Computed values

adsorbate-free Ru(0001) surface, ordered monolayer of the thiol C8H18S (R-SH → RS* + ½ H2, R = octyl), molecules packed at 4.54 per nm², 2 to a cell by BEEF-vdW on rev-vdW-DF2 geometries (remark: not checked against measurements) => reaction energy per molecule relative to the uncoated surface and gas-phase molecules (negative = favorable) -2.17 eV, work function of the bare surface 5.23 eV
gas-phase dissociation CuCl(C2Me2)⁺ → CuCl + MeC≡CMe⁺, C2Me2: 2-butyne by ωB97M-V//ωB97X-D3(BJ) (remark: not checked against measurements; the double hybrid and the other functionals disagree) => dissociation energy at 0 K 2.02 eV
Cl_Se in free-standing monolayer 2H-WSe2 by HSE06 (remark: such values missed their lab check) => (+1/0) thermodynamic transition level above the valence band edge 1.34 eV, (+1/0) thermodynamic transition level below the conduction band edge 0.73 eV, vacuum-aligned ε(+1/0) -4.13 eV, (0/-1) thermodynamic transition level above the valence band edge 2.10 eV, (0/-1) thermodynamic transition level below the conduction band edge -0.03 eV, vacuum-aligned ε(0/-1) -3.37 eV
amorphous Al2O3 film surface with an areal OH density of 7.2/nm², reaction WF6 → WF5* + F* at a full inhibitor layer of bis(dimethylamino)dimethylsilane (bound by SiMe2(NMe2)2 + H* → SiC4H12N* + C2H7N; 1.8 per nm²), less one molecule per cell,, 1.11 nm² supercell by r²SCAN+rVV10 (remark: not checked against measurements; one patch of a glass that a learned potential made; other bonds change too; the slab has a lower form) => reaction energy with the products still adsorbed, referenced to the separated reactants -2.01 eV
bond scission of adsorbed CHCH2CH2C that gives CCH2CH2C* and H* on iridium (111) by non-spin-polarized r²SCAN+rVV10//rev-vdW-DF2 (remark: the same calculation in rev-vdW-DF2 missed its lab check; these minima needn't be the lowest) => forward activation energy from the local minimum immediately preceding the transition state -0.040 eV, ETS − E(local minimum just after the TS) 0.643 eV
defect complex of an oxygen vacancy and an added sulfur atom near the a-HfO2/a-InGaZnO4 heterointerface, distance from interface 1 into the amorphous InGaZnO4: 0.8 Å by HISS (remark: one site in one model; the glass itself may hold the carrier; includes a wider rearrangement of the stack; the same calculation in HSE06 missed its lab check) => +2/0 CTL referenced to the VBM of amorphous InGaZnO4 3.23 eV
the aqueous equilibrium [Sb(OH)3] + H2O ⇌ [Sb(OH)4]⁻ + H⁺ by r²SCAN-D4/SMD//B3LYP-D4 with 12 explicit outer waters (remark: the same calculation in ωB97M-V/SMD missed its lab check; the method's mean absolute error on like measurements is 2.6 log units) => −log₁₀ Ka (T = 25 °C) 10.8
InGaZnO4 in P2/m, #10, Al substitutional on Ga paired with a Zn antisite on the Ga site, Ga and Zn ordered in rows, charge 0, spin 1/2, about Cs symmetry, nucleus: In with 6 O at 2.15 to 2.27 Å, 3.12 Å from the atom with the most spin by PBEsol on HSE06 geometries => ¹¹⁵In nuclear quadrupole coupling constant 192 MHz, spin-up minus spin-down electron count in the atom's Voronoi cell -0.001 electrons
interstitial O in a stack of orthorhombic Hf0.5Zr0.5O2 between W(001) electrodes, 2.9 Å inside the electrode from interface 1, 7.5×10¹³ per cm² by r2SCAN (remark: one site in one model; the oxide holds a little charge at the Fermi level; only its sign was checked against measurements) => shift of the metal/oxide barrier for electrons (positive toward higher effective work function) -0.01 eV
gas-phase dissociation MoOCl(OiPr)⁻ → MoCl(OiPr) + O⁻ by ωB97M-V//ωB97X-D3(BJ) (remark: not checked against measurements) => dissociation energy at 0 K 6.75 eV
gas-phase dissociative electron attachment e⁻ + Mg(OH)(OMe) → Mg(OMe)⁻ + OH by B2GP-PLYP-D3(BJ)//ωB97X-D3(BJ) (remark: not checked against measurements) => Eth (thermochemical, 0 K) 3.51 eV
wurtzite InN, averaged over crystallographic directions by r²SCAN + Boltzmann transport (3- and 4-phonon scattering) (remark: only informally compared with measurements) => κL (300 K, isotopically pure) 119 W/(m K)
Pca2₁ HfO2 with 18.8% In on cation sites, compensated by vacancies on 4.69% of O sites, fully relaxed, one Hf26In6O61 special quasirandom structure (SQS), single-domain, x_1 along the long axis and x_3 along P, with P referenced to fluorite by r²SCAN+rVV10 (remark: not checked against measurements) => second-order elastic constant C11 338 GPa, second-order elastic constant C22 382 GPa, second-order elastic constant C33 394 GPa, second-order elastic constant C23 133 GPa, second-order elastic constant C13 106 GPa, second-order elastic constant C12 130 GPa
fully strained (unrelaxed in-plane) epitaxial Pd layer on Ag(100) by r²SCAN+rVV10 (remark: this method missed its lab check on wetting; this method wrongly makes the bulk metal magnetic) => wetting energy per atom for monolayer 1 (relative to unstrained bulk metal, negative if wetting is favorable) 0.29 eV, energy change per atom on transferring metal from its unstrained bulk to monolayer 2 0.10 eV, energy change per atom on transferring metal from its unstrained bulk to monolayer 3 0.00 eV, change in surface free energy from the first ML at 0 K, with the metal chemical potential set to the bulk metal 0.56 J/m^2
single Mo adatom at an Ru-substituted close-packed step of Mo(110), with every second edge atom replaced by Ru by r²SCAN+rVV10 (remark: the slab's magnetism may be an artefact; the added element's arrangement is assumed) => energy change on moving from the terrace to the foot of the step -0.493 eV
C4H7NO4 in aqueous solution, singlet, closed by a hydrogen bond from an acidic OH to another of its oxygens, protonated at amine N and carboxyl O; ligand, in any protonation state: L-aspartate by B3LYP-D4/C-PCM with no outer waters => max. harmonic vib. freq. 3492 1/cm
bond scission of adsorbed OCH(O)NCHO that gives OCHNCHO* and O* on copper (111) by optB88-vdW//rev-vdW-DF2 (remark: the same calculation in rev-vdW-DF2 missed its lab check) => intrinsic activation energy of the surface step, from the adsorbed reactant 0.28 eV
ScSi(110) surface in Cmcm, #63, outer planes as cut: Sc/Si/Si/Sc at depths of 0.0/1.0/1.6/2.7 Å, axes: 4.0 × 9.9 × 3.7 Å by RPBE//rev-vdW-DF2 (remark: not checked against measurements) => work function 2.31 eV
clean 2×1-reconstructed Si(001) surface, band of the wag of SiH2 bonded to two Si (mixed with the twist of SiH2 bonded to two Si; one mode per cell) at the reacting site after the step Si2H6(g) → Si2H5* + H* (at the two atoms of one dimer (bare Si and bare Si)), cell area 2.4 nm² by PBEsol (remark: not checked against measurements; the product may have lower forms; rough, from few k-points) => in-plane IR intensity per cell (x + y) 330 km/mol
Ge-I, substitutional As dopant paired with a substitutional Ga dopant, at the measured lattice, charge 0, atom: Ge with 3 Ge at 2.45 to 2.46 Å and 1 As at 2.48 Å, 2.5 Å from the defect by r2SCAN => Ge Bader charge q (ground state) 0.11 e, defect-induced change in the Bader charge on germanium 0.11 e
zinc-blende InP in F-43m, C on In's site, neutral, 1 unpaired electron, C relaxed off the site by PBEsol => carbon–phosphorus separation (3 closest P atoms neighbouring C or its initial position) 1.85 Å, C–P stretching force constant for the 3 nearest P atoms among the neighbors of C and of its initial site 8.8 eV/Å², C–P distance (4th nearest P among the neighbors of C and of its original site) 3.05 Å, radial force constant for the 4th shortest C–P contact (counting P atoms neighbouring C or its unrelaxed site) 0.0 eV/Å²
aqueous conversion of [Co(C2H6O7P2)(H2O)4] (octahedral, quartet, ligand bound by 2 phosphoryl O, protonated at alcohol O and phosphoryl O ×2) to [Co(C2H6O7P2)(H2O)5] (octahedral, quartet, ligand bound by 1 phosphoryl O, protonated at alcohol O and phosphoryl O ×2), balanced by liquid water; ligand, in any protonation state: 1-hydroxyethane-1,1-diphosphonate by ωB97M-V/SMD//B3LYP-D4 with 12 explicit outer waters and a learned potential's vibrations (remark: not checked against measurements; unsure by about 10 kJ/mol) => ΔG⦵ at 25 °C 20.0 kJ/mol
breaking of the Ge-Si bond in a cluster model of SiGe, Ge(SiH3)(OH)2-SiH3, on reaction with HF2⁻ in the aqueous phase, associative pathway, 3 additional explicit waters, etchant concentration 1 mol/L by B3LYP-D4/C-PCM (remark: this method missed its lab check; ωB97M-V's barriers for Ge and SiGe are far above those from measured etch rates) => ΔG(lower → upper point) at T = 25 °C using the barrier-determining pair from ωB97M-V 150.2 kJ/mol
acidic Ga–P hydrolysis (cluster: Ga(OH)2(H2O)-PH2, model for: GaP, etchant: aq. H3O⁺), hydrolytic pathway, 1 M etchant, 3 added explicit waters by ωB97M-V/SMD//B3LYP-D4 (remark: this method missed its lab check; the metal has fewer neighbors than in many solids, so may react far more easily than its film; the metal may hold too few waters; ωB97M-V's barriers on metals are below measured ones) => Gibbs free energy barrier at 25 °C (largest rise from the reactants or any preceding minimum) 67.5 kJ/mol, log₁₀(k_TST/s⁻¹) per bond (25 °C, [etchant] = 1 M) 1.0